Calculated properties

a free-standing (112) film of 8 cation layers cut from tetragonal (P42/nmc) ZrO2 (indexed on a 3.6 × 3.6 × 5.2 Å cell, with 2 H2O taken up on each face per 37 Å² cell) was studied in r2SCAN+rVV10 (remark: not checked against measurements; it may have no barrier to the lower form; only metastable), where its effective coordination number in cation layer 1 from the surface, averaged over both faces equals 5.9, its effective coordination number in cation layer 2 from the surface, averaged over both faces equals 6.3, its effective coordination number in cation layer 3 from the surface, averaged over both faces equals 6.6 and its effective coordination number in cation layer 4 from the surface, averaged over both faces equals 6.4.
a free-standing (-111) film of 3 cation layers cut from monoclinic (P21/c) Hf0.5Zr0.5O2 (Hf and Zr in alternate planes, in-plane lattice relaxed, with areas as cut, bare) was studied in r2SCAN+rVV10 (remark: not checked against measurements), where its effective coordination number in cation layer 1 from the surface, averaged over both faces equals 5.9 and its effective coordination number in cation layer 2 from the surface, averaged over both faces equals 6.8.
Within r2SCAN+rVV10, a free-standing (101) film of 12 cation layers cut from polar orthorhombic (Pca21) HfO2 (polar axis c, bare) (remark: not checked against measurements; it may have no barrier to the lower form; only metastable) is found to have an effective coordination number (ECoN) of cation layer 1 from the positive polar face of 5.3, an effective coordination number (ECoN) of cation layer 2 from the positive polar face of 6.6, an effective coordination number (ECoN) of cation layer 3 from the positive polar face of 6.7, an effective coordination number (ECoN) of cation layer 4 from the positive polar face of 6.6, an effective coordination number (ECoN) of cation layer 5 from the positive polar face of 6.6 and an effective coordination number (ECoN) of cation layer 6 from the positive polar face of 6.5.
Within r2SCAN+rVV10, a free-standing β-Ga2O3 (001) slab (C2/m phase) with 6 cation layers (indexed on a 12.2 × 3.0 × 5.8 Å cell, 2×1 cell, with 2 × (O replaced by 2 F) on each face per 37 Å² cell) (remark: not checked against measurements) is found to have an effective coordination number in cation layer 1 from the surface, averaged over both faces of 4.8, an effective coordination number in cation layer 2 from the surface, averaged over both faces of 4.9 and an effective coordination number in cation layer 3 from the surface, averaged over both faces of 4.9.
a free-standing slab model of the anatase (I41/amd) TiO2 (100) surface containing 8 cation layers (2×1 cell, with 2 × (O replaced by 2 F) on each face per 72 Å² cell) was studied in r2SCAN+rVV10 (remark: not checked against measurements), where its effective coordination number in cation layer 1 from the surface, averaged over both faces equals 5.0, its effective coordination number in cation layer 2 from the surface, averaged over both faces equals 5.8, its effective coordination number in cation layer 3 from the surface, averaged over both faces equals 5.9 and its effective coordination number in cation layer 4 from the surface, averaged over both faces equals 5.9.
free-standing rs-ZnO(110) (bulk space group Fm-3m, thickness of 9 cation layers) (uncovered surfaces) was studied in r2SCAN+rVV10 (remark: not checked against measurements), where its effective coordination number in cation layer 1 from the surface, averaged over both faces equals 3.9, its effective coordination number in cation layer 2 from the surface, averaged over both faces equals 5.8, its effective coordination number in cation layer 3 from the surface, averaged over both faces equals 6.0, its effective coordination number in cation layer 4 from the surface, averaged over both faces equals 6.0 and its effective coordination number in cation layer 5 from the surface, averaged over both faces equals 6.0.
a free-standing (110) film of 7 cation layers cut from zinc blende (F-43m) GaN (indexed on a 4.5 × 4.5 × 4.5 Å cell, bare) was studied in r2SCAN+rVV10 (remark: not checked against measurements), where its effective coordination number in cation layer 1 from the surface, averaged over both faces equals 3.0, its effective coordination number in cation layer 2 from the surface, averaged over both faces equals 4.0, its effective coordination number in cation layer 3 from the surface, averaged over both faces equals 4.0 and its effective coordination number in cation layer 4 from the surface, averaged over both faces equals 4.0.